First-principles data

We ran r²SCAN on the rubidium cadmium nickel fluoride Rb₂CdNiF₆ [Fm3̄m, No. 225] (remark: not the ground state) and found that its net magnetic moment is 0.20 μB/atom.
We ran HISS on the hafnium zirconium vanadium sulfide HfZrVS₆ [P312, No. 149] (remark: doubtful: the cells may be in different spin or electronic states, so their differences needn't come from the stated change) and found that its net magnetic moment is 0.13 μB/atom.
When a two-dimensional crystal of Co₂Te₂ClBr [Pmm2, No. 25] (2L) is calculated with r2SCAN+rVV10, the net magnetic moment is 0.04 μB/atom.
We ran HSE06 on the (110) face of Mn-Co compound Mn₃Co [Fm3̄m, No. 225] (7.9 Å slab) and found that its net magnetic moment is 3.54 μB/atom.
We ran r²SCAN on the (100) surface of Co2Ni8Zn [C2/m] (18.2 Å film) and found that its net magnetic moment is 0.82 μB/atom.
When CaMn2Bi2 [P21/m] is calculated with PBEsol (remark: not the ground state), the net magnetic moment is 1.35 μB/atom.
When the copper molybdenum oxide Cu₂MoO₅ [C2/m, No. 12] is calculated with PBEsol, the net magnetic moment is 0.03 μB/atom.
We ran PBEsol on the (100) face of Fe-Pt-Ni compound Fe₃PtNi₃ [I4mm, No. 107] (5.1 Å slab) (remark: doubtful: the cells may differ in a second way, such as a distortion that only some of them made, so their differences needn't come from the stated change) and found that its net magnetic moment is 1.57 μB/atom.
When the (100) surface of Pt2NiZn [I4/mmm] (7.8 Å film) is calculated with AM05, the net magnetic moment is 0.22 μB/atom.
When the (11-20) surface of Rh3Co4 [R-3m] (5.2 Å film) is calculated with LDA, the net magnetic moment is 1.36 μB/atom.
We ran r²SCAN on the lanthanum aluminum chromium oxide La₆AlCrO₂ [Fm3̄m, No. 225] (remark: doubtful: two programs disagree under PBEsol) and found that its net magnetic moment is 0.39 μB/atom.
When face-centered cubic Co is calculated with r²SCAN, the net magnetic moment is 1.82 μB/atom. Experiment gives it a saturation moment per atom of 1.7 μB (fcc, bulk phase value).
We ran MS-PBEl on the manganese chromium cobalt germanide Mn₇CrCo₄Ge₄ [P4̄3m, No. 215] (remark: doubtful) and found that its net magnetic moment is 0.69 μB/atom.
When the (10-10) surface of Co3AuSn2 [P-3m1] (7.5 Å film) is calculated with r²SCAN, the net magnetic moment is 0.93 μB/atom.
We ran HSE06 on the (112̄0) face of Co-Au-Ag-Sn compound CoAuAgSn₂ [P3m1, No. 156] (6.5 Å slab) and found that its net magnetic moment is 0.37 μB/atom.
When the (010) face of hafnium tungsten titanium oxide Hf₂WTiO₈ [Cmm2, No. 35] (10.1 Å slab) is calculated with HISS, the net magnetic moment is 0.11 μB/atom.
We ran LDA+U+SOC on the (112̄0) face of gold cobalt oxide AuCoO₂ [R3̄m, No. 166] (4.3 Å slab) and found that its net magnetic moment is 0.73 μB/atom.
We ran HSE03 on the (311) L12 FePd₃ surface (3.5 Å slab) (remark: doubtful: the cells may be in different spin or electronic states, so their differences needn't come from the stated change) and found that its net magnetic moment is 1.11 μB/atom.
When a two-dimensional crystal of magnesium manganese chloride Mg₂MnCl₆ [C2/m, No. 12] (2L) is calculated with rVV10, the net magnetic moment is 0.56 μB/atom.
When the Co-Ni compound CoNi₅ [P4/mmm, No. 123] is calculated with HSE12, the net magnetic moment is 0.97 μB/atom.
When Mn2CoZn [P4mm] is calculated with v2-sregTM, the net magnetic moment is 1.31 μB/atom.
When the W-Co compound WCo [R3̄m, No. 166] is calculated with PBEsol, the net magnetic moment is 0.22 μB/atom.
We ran AM05 on the (110) surface of TiMnFePt [F-43m] (8.5 Å film) (remark: doubtful) and found that its net magnetic moment is 1.12 μB/atom.
When a two-dimensional crystal of CrSb₃S₈ [R3̄m, No. 166] (1L nanosheet) is calculated with r2SCAN+rVV10, the net magnetic moment is 0.16 μB/atom.
When the V-Mn-Pd compound V₂MnPd₆ [C2/m, No. 12] is calculated with TM (remark: doubtful), the net magnetic moment is 0.32 μB/atom.
When the (112̄0) face of barium rhenium fluoride BaReF₆ [R3̄m, No. 166] (7.5 Å slab) is calculated with r2SCAN+rVV10, the net magnetic moment is 0.38 μB/atom.
We ran PBEsol on the iron nitride Fe₃N₂ [Pnma, No. 62] and found that its net magnetic moment is 0.99 μB/atom.
When BaLaFeO4 [I4mm] is calculated with HSE06, the net magnetic moment is 0.71 μB/atom.
When the (110) face of manganese iron germanide MnFe₂Ge [F4̄3m, No. 216] (6.0 Å slab) is calculated with HSE06, the net magnetic moment is 2.30 μB/atom.
When MnCoO4 [C2/m] is calculated with rVV10 (remark: doubtful), the net magnetic moment is 0.33 μB/atom.
When the (110) face of barium vanadium sulfide BaVS₃ [C222₁, No. 20] (11.4 Å slab) is calculated with HSE06, the net magnetic moment is 0.20 μB/atom.
We ran PBEsol on a (100) film of Ce2Pd2Cd (about 12 Å thick) and found that its net magnetic moment is 0.28 μB/atom.